With PET-OMat-S+D3(BJ) (machine-learned potential), we obtain for substitutional S on the Cl site (SCl) (site 2 of 3) in Na4AgCl5 in #71 (sublattice concentration 1/15) a substitution energy of 2.43 eV.
Calculations on the (010) surface of Zr2Ti2CrN5 in Immm (6.5 Å film) with SevenNet-0 (machine-learned potential) yield a surface energy of 1.27 J/m2.
With PET-OMat-S (machine-learned potential), we obtain for the (100) surface of Y2Ni2Ge in Immm (4.1 Å film) a surface energy of 1.24 J/m2.
With DFT-PBEsol, we obtain for substitutional Bi on the Te site (BiTe) (3-fold site) in a sheet of GeSb2Se2Te2 (sublattice concentration 1/8) (remark: doubtful: the moment doesn't fit the electron count, so bands are partly filled on this k-mesh) a net spin moment of the cell of 0.782 μB and a largest spin moment on one atom of 0.110 μB.
Calculations on a (100) slab of TaVO5 in #31 (film 3.8 angstroms in thickness) with HSEsol yield a theoretical band gap of 3.71 eV.
With DFT (LDA), we obtain for a (110) slab of rock salt nickel oxide (film 5.7 angstroms in thickness) (remark: doubtful) a surface energy of 1.29 J/m2.
When CdSe (F-43m) is measured, a = 6.052 Å (zincblende, 300 K). With DFT-PBE, we obtain for zinc blende cadmium selenide in #216 a lattice constant a of 6.202 Å.
Calculations on substitutional Ge on the Al site (GeAl) (11-fold site) in Ti2NbAl3 in #164 (sublattice concentration 1/18) with DFT-PBEsol yield a lattice constant a of 4.508 Å, a lattice constant c of 5.474 Å, a mean distance from the doped site to its 11 nearest neighbours of 2.814 Å and a change in volume per atom of -0.220 %.
Calculations on a (001) slab of wilkmanite (trinickel tetraselenide) (film 15.8 angstroms in thickness) with DFT-PBEsol yield a work function of 5.21 eV.
With PET-OMAD-S (machine-learned potential), we obtain for the (111) surface of Zr3Al in Pm-3m (10.1 Å film) a surface energy of 1.66 J/m2.
Calculations on WMoS4 in #51 with PET-OMat-S+D3(BJ) (machine-learned potential) yield a volume of 17.6 Å³/atom.
Calculations on a (11-20) slab of silicon dicarbide in #164 (film 4.4 angstroms in thickness) with DFT-r2SCAN yield an ionization potential of 4.88 eV.
Calculations on substitutional Ga on the Co site (GaCo) in CoNi3O4 in #65 (sublattice concentration 1/4) with DFT-PBE (remark: doubtful) yield a density of states within about 0.4 eV of the Fermi level of 0.621 states/eV per atom and a net spin moment of the cell of 31.7 μB.
With GFN1-xTB (tight binding), we obtain for In2GaAlN4 in Pm a highest zone-centre vibration of the computed cell of 495.8 cm⁻¹ and an energy of mixing from Ga3AlN4 and In3AlN4 in the Pm structure of -60.08 meV/atom.
With DFT-PBEsol, we obtain for a (100) slab of GdFe2Ge2 in #139 (film 4.0 angstroms in thickness) a mean distance to the nearest neighbour of 2.432 Å, a distance between the film's outermost nuclei of 2.839 Å and a shortest distance between two atoms of 2.369 Å.
With DFT-PBE, we obtain for Hf2ZrW3N6 in #143 a volume of 11.7 Å³/atom.